Simulation summary

V-Mn-Co compound V₄Mn₄Co in #139 by DFT (r2SCAN) (remark: doubtful) -> density of states within about 0.2 eV of the Fermi energy 0.702 states/eV per atom, spin polarisation of the electronic states near the Fermi level 16.76 %, largest atomic spin magnetic moment 2.913 Bohr magnetons
Sc-Rh-Co compound Sc₃RhCo₂ in #139, ordered I4/mmm structure with 67% unlike-atom pairs by PET-OMat-S (machine-learned potential) -> formation energy per atom -0.6 eV/atom